According to r2SCAN+rVV10, VAg3Te4 in P-43m, No. 215 has a shear modulus G of 8 GPa and an elastic modulus of 22 GPa.
At the DFT-PBEsol level, Mo5Ti25N29 in P4/m, No. 83 shows a magnetic moment per atom of 0.00 Bohr magnetons per atom.
According to DFT (r2SCAN), Zr3Pb2C2 in R-3m has a volume of 18.6 Å³ per atom.
At the hybrid DFT (HSE06) level, K2Sb4O11 in C2/m shows a calculated smallest direct band-gap energy E_g,dir of 3.93 eV.
At the optB86b-vdW level, beta-GaS in P63/mmc, No. 194 shows an enthalpy of formation of -0.68 eV per atom. Measurements on GaS (P63/mmc) find a formation enthalpy of -46.4 kcal/mol (298 K, combustion calorimetry).
At the r2SCAN+rVV10 level, NH4Mo7S14·3NH3 in P3, No. 143 shows a crystallographic density D_x of 3.40 g cm⁻³, a ΔE vs. competing phases of 8 meV atom⁻¹, an E_coh per atom of 4.24 eV per atom and a Fermi-level density of states of 0.15 per eV per atom.
According to DFT (r2SCAN), RhPdSe2S2 in Pca21, No. 29 has a magnetic moment per atom of 0.00 Bohr magnetons per atom.
According to hybrid DFT (HSE06), Cs2Li2Ba2MgF10 in I4/mmm has a calculated VBM–CBM gap of 7.68 eV.